We ran DFT (r2SCAN) on ZnNi2Sb [Fm-3m] and found that its density of states within about 0.2 eV of the Fermi level is 0.340 states/eV per atom and its mean Fermi velocity is 7.294 10⁵ m/s.
When LuBiO3 [R-3] is calculated with DFT (r2SCAN) (remark: doubtful), the lattice constant c is 14.68 Å.
We ran GFN1-xTB (tight binding) on GaAl2PAs2 [I-4m2] and found that its shear modulus (Hill average) is 32.37 GPa, its Young's modulus (Hill average) is 83.26 GPa, its elastic constant C11 is 115.7 GPa, its elastic constant C12 is 30.09 GPa, its elastic constant C13 is 50.25 GPa and its elastic constant C33 is 91.37 GPa.
We ran rVV10 on LiAgTeBr6 [R3] and found that its volume is 28.7 Å³/atom.